Computed values

## Mg$_{0.625}$Ni$_{0.375}$S (space group Fm$\bar{3}$m), random alloy
r²SCAN results
average Mg–S bond length: 2.57 angstrom
average Ni–S bond length: 2.48 angstrom

## Mg0.75Zn0.25WO4 (space group P2/c), random alloy
r²SCAN results
average Mg–O bond length: 2.09 angstrom
average Zn–O bond length: 2.11 angstrom

## SrZr$_{0.5}$Ru$_{0.5}$O$_{3}$ (space group Pnma), random alloy
r²SCAN results
average Zr–O bond length: 2.08 angstrom
average Ru–O bond length: 2.00 angstrom

## Nb3In0.5Bi0.5 (space group Pm-3n), random alloy
r²SCAN results
average Nb–In bond length: 2.97 angstrom
average Nb–Bi bond length: 3.00 angstrom